DFT results

r²SCAN predicts that Al6La in P4/nbm has a hyperbolic window width of 0.00 eV and a mean interband ε″ (800–2500 nm) of 55.
r²SCAN gives In5IrLa in P4/mmm a hyperbolic window width of 0.00 eV and a mean interband ε″ (800–2500 nm) of 30.
r²SCAN predicts that Mg5Pd4Ag in P4/mmm has a hyperbolic window width of 0.00 eV and a mean interband ε″ (800–2500 nm) of 25.
r²SCAN predicts that Zr2MoNi in P4/mmm has a hyperbolic window width of 0.00 eV and a mean interband ε″ (800–2500 nm) of 50.
r²SCAN gives IrSrGe2Si in I4mm a hyperbolic window width of 0.00 eV and a mean interband ε″ (800–2500 nm) of 37.
r²SCAN gives CaPd4GaSn2 in R-3m a hyperbolic window width of 0.00 eV and a mean interband ε″ (800–2500 nm) of 19.
r²SCAN gives MoVNb6 in I4/mmm a hyperbolic window width of 0.00 eV and a mean interband ε″ (800–2500 nm) of 48.
r²SCAN predicts that Nb2CP in P63/mmc has a hyperbolic window width of 0.00 eV and a mean interband ε″ (800–2500 nm) of 35.
r²SCAN predicts that Zn2Ag3Mg3 in Immm has a hyperbolic window width of 0.00 eV and a mean interband ε″ (800–2500 nm) of 23.
r²SCAN predicts that Ga2YSb in P4/mmm has a hyperbolic window width of 0.00 eV and a mean interband ε″ (800–2500 nm) of 67.
r²SCAN gives Au2AgHf in Pmmn a hyperbolic window width of 0.00 eV and a mean interband ε″ (800–2500 nm) of 32.
r²SCAN gives GaIrMg3 in Pmmn a hyperbolic window width of 0.00 eV and a mean interband ε″ (800–2500 nm) of 19.